Simulation summary

With r²SCAN, we obtain for Cd2Zn [Fm-3m] a mean atomic volume of 21.4 A^3/atom.
Calculations on HoCo2Ga3 [Cmcm] with r²SCAN yield a mean atomic volume of 15.4 A^3/atom.
Calculations on ordered Cd0.25Zn0.75S [P-43m] with HSE06+D3 yield a mean atomic volume of 20.4 A^3/atom.
Calculations on Y2OsC2 [Pnma] with r2SCAN+rVV10 yield a mean atomic volume of 16.1 A^3/atom.